Within r²SCAN+rVV10, AuBr4Cu (I-4) is found to have a density ρ of 5.62 g/cm^3, a ΔE vs. competing phases of 35 meV/atom and an E_coh per atom of 2.57 eV atom⁻¹.
Ge10I2Pb2Te11 (Cm) was studied in r²SCAN+rVV10, where its density ρ equals 6.35 g/cm^3, its ΔE vs. competing phases equals 37 meV/atom and its E_coh per atom equals 3.24 eV atom⁻¹.
Hg3As2O2F8 (P-1) was studied in r²SCAN+rVV10, where its density ρ equals 7.10 g/cm^3, its ΔE vs. competing phases equals 17 meV/atom and its E_coh per atom equals 3.17 eV atom⁻¹.
Within DFT-r2SCAN, CsGaH4 (F-43m) is found to have a density ρ of 2.80 g/cm^3, a ΔE vs. competing phases of 14 meV/atom and an E_coh per atom of 2.41 eV atom⁻¹.
BaPt (Pm-3m) was studied in DFT-r2SCAN, where its density ρ equals 9.84 g/cm^3, its ΔE vs. competing phases equals 110 meV/atom, its E_coh per atom equals 4.64 eV atom⁻¹ and its electronic DOS g(EF) equals 0.01 per eV per atom.
Within DFT-r2SCAN, rock-salt LuTe is found to have a density ρ of 9.16 g/cm^3, a ΔE vs. competing phases of 69 meV/atom and an electronic DOS g(EF) of 0.53 per eV per atom.
Cl2Ge (P4_122) was studied in rev-vdW-DF2, where its density ρ equals 2.86 g/cm^3.
CuPdZn2 (Fm-3m) was studied in DFT-PBEsol, where its density ρ equals 9.52 g/cm^3 and its electronic DOS g(EF) equals 0.31 per eV per atom.
CoO3Sr2 (C2/m) was studied in DFT-r2SCAN, where its density ρ equals 5.41 g/cm^3 and its E_coh per atom equals 5.19 eV atom⁻¹.
Within r²SCAN+rVV10, LaOs2Ge2 (I4/mmm) is found to have a density ρ of 11.83 g/cm^3, a ΔE vs. competing phases of 24 meV/atom, an E_coh per atom of 6.37 eV atom⁻¹ and an electronic DOS g(EF) of 0.49 per eV per atom.
Within r²SCAN+rVV10, Be2Ni3Y (Cmmm) is found to have a density ρ of 6.36 g/cm^3, a ΔE vs. competing phases of 84 meV/atom, an E_coh per atom of 4.84 eV atom⁻¹ and an electronic DOS g(EF) of 0.56 per eV per atom.
BrCl2Rb (Pnma) was studied in r²SCAN+rVV10, where its density ρ equals 3.26 g/cm^3, its ΔE vs. competing phases equals -69 meV/atom and its E_coh per atom equals 2.53 eV atom⁻¹.